{"compound": "Cs₆InAs₃", "space_group": "P2₁/m", "method": "r2SCAN+rVV10", "density [g/cm³]": 4.84, "energy above competing phases [meV/atom]": -53, "cohesive energy [eV/atom]": 2.26}
{"compound": "KYbP₂O₇·2H₂O", "space_group": "P2₁/c", "method": "r2SCAN meta-GGA", "formation energy [eV/atom]": -2.18}
{"compound": "HfZrBeGe₃Se", "space_group": "P4/nmm", "method": "r2SCAN meta-GGA", "shear modulus [GPa]": 79, "Young's modulus [GPa]": 193}
{"compound": "BiGaO4", "space_group": "Cmmm", "method": "HSE06 hybrid DFT", "computed band gap [eV]": 1.09}
{"compound": "H-type La2Si2O7", "space_group": "P-1", "system": "(010) surface", "method": "r2SCAN meta-GGA", "surface energy [J/m2]": 0.81}
{"compound": "BaMn₂As₂", "space_group": "I4/mmm", "system": "(001) facet", "method": "r2SCAN+rVV10", "remark": "may be polar", "surface energy [J/m2]": 1.40}
{"compound": "AgCu₆O₈", "space_group": "Fm3̄m", "method": "r2SCAN meta-GGA", "volume [Å³/atom]": 12.7}
{"compound": "ZnRe₃N₆", "space_group": "P6₃/mcm", "method": "DFT (PBEsol)", "volume [Å³/atom]": 11.1}
{"compound": "Li₁₇Zr₉N₁₇", "space_group": "R3m", "method": "HSE06 hybrid DFT", "computed band gap [eV]": 1.52}
{"compound": "Hg₂Zr₈N₇", "space_group": "P3̄m1", "method": "r2SCAN meta-GGA", "formation energy [eV/atom]": -1.63}
{"compound": "MgTiPt2", "space_group": "I4/mmm", "method": "r2SCAN meta-GGA", "density [g/cm³]": 12.48, "energy above competing phases [meV/atom]": 34, "cohesive energy [eV/atom]": 5.38, "states at Fermi level [per eV per atom]": 0.20}
{"compound": "CsSrRu₄As₄", "space_group": "P4/nmm", "method": "r2SCAN meta-GGA", "volume [Å³/atom]": 22.2}
{"compound": "NaGaSe₂", "space_group": "I4̄2d", "method": "r2SCAN meta-GGA", "density [g/cm³]": 3.94, "energy above competing phases [meV/atom]": -11, "cohesive energy [eV/atom]": 3.26}
{"compound": "Y₇Ga₁₆Sb", "space_group": "Cm", "system": "(201) facet", "method": "r2SCAN meta-GGA", "surface energy [J/m2]": 1.01}
{"compound": "KLaO", "space_group": "P4/nmm", "method": "r2SCAN meta-GGA", "net magnetic moment [μB/atom]": 0.17}
{"compound": "AlW₆N₉", "space_group": "P6₃/mcm", "method": "r2SCAN meta-GGA", "bulk modulus [GPa]": 261}
{"compound": "MgZnO₂", "space_group": "Pna2₁", "method": "HSE06 hybrid DFT", "net magnetic moment [μB/atom]": 0.00}
{"compound": "K₃SbS₃", "space_group": "P2₁3", "system": "(110) facet", "method": "r2SCAN+rVV10", "surface energy [J/m2]": 0.34}
{"compound": "X2-type Dy₂SiO₅", "method": "r2SCAN meta-GGA", "formation energy [eV/atom]": -3.65}
{"compound": "Sr15LaAcHf15O48", "space_group": "P1", "method": "r2SCAN0", "volume [Å³/atom]": 13.8}
{"compound": "LiSrGaAl2N4", "space_group": "P-1", "method": "r2SCAN meta-GGA", "net magnetic moment [μB/atom]": 0.00}
{"compound": "RaHfN₂", "space_group": "I4̄2d", "method": "DD-RSH-CAM with spin-orbit coupling", "computed excess of the least direct gap over the band gap by DD-RSH-CAM [eV]": 0.00}
{"compound": "Y₃IrO₆", "space_group": "R3̄", "method": "r2SCAN+rVV10", "density [g/cm³]": 6.96, "energy above competing phases [meV/atom]": 79, "cohesive energy [eV/atom]": 6.87}
{"compound": "KTi₁₂Sn₂Bi₄Sb₈", "space_group": "P6/mmm", "method": "r2SCAN meta-GGA", "density [g/cm³]": 6.66, "energy above competing phases [meV/atom]": 41, "cohesive energy [eV/atom]": 3.89, "states at Fermi level [per eV per atom]": 0.55}
{"compound": "MgZnSeS", "space_group": "P3m1", "method": "r2SCAN meta-GGA", "bulk modulus [GPa]": 62}
{"compound": "Cr₂ZrTe₄", "space_group": "Cm", "method": "r2SCAN+rVV10", "formation energy [eV/atom]": -0.65}
{"compound": "LiCa2Ge3", "space_group": "Fmmm", "method": "DFT (PBEsol)", "shear modulus [GPa]": 32, "Young's modulus [GPa]": 78}
{"compound": "ZrRhSb", "space_group": "Pnma", "system": "(013) facet", "method": "r2SCAN meta-GGA", "work function [eV]": 4.05}
{"compound": "CsNbWO5F2", "space_group": "P21", "system": "(001) surface", "method": "r2SCAN+rVV10", "remark": "may be polar", "surface energy [J/m2]": 1.17}
{"compound": "CdSiP₂", "space_group": "Pna2₁", "method": "HSE06 hybrid DFT", "computed least direct gap [eV]": 2.34, "computed band gap with spin-orbit coupling [eV]": 2.30, "lab value": "CdSiP2 (I-42d): smallest direct gap 2.65 eV (298 K), band gap 2.2 eV"}
{"compound": "Na₃CdOF₃", "space_group": "P4/mmm", "method": "r2SCAN+rVV10", "bulk modulus [GPa]": 79}
{"compound": "NiPd₅", "space_group": "Cmmm", "method": "r2SCAN meta-GGA", "largest atomic moment [μB]": 1.26, "magnetisation [T]": 0.37, "size of the spin polarisation at Fermi level [%]": 45}